## ZrSnN₂ in R3m
r²SCAN results
volumetric mass density: 5.93 g/cc
energy relative to competing phases: 352 meV per atom

## AcPtGe in P6₃/mmc
r²SCAN results
volumetric mass density: 11.07 g/cc
energy relative to competing phases: 30 meV per atom
crystal binding energy relative to isolated atoms: 5.50 eV atom⁻¹
density of states at the Fermi energy: 0.93 per eV per atom

## NaSrTaO₄ in P4/nmm
HSE results
magnetic moment: 0.00 Bohr magnetons per atom

## LaMn₂AcO₆ in R32
r²SCAN results
volumetric mass density: 7.75 g/cc
energy relative to competing phases: 7 meV per atom
crystal binding energy relative to isolated atoms: 6.10 eV atom⁻¹
density of states at the Fermi energy: 0.10 per eV per atom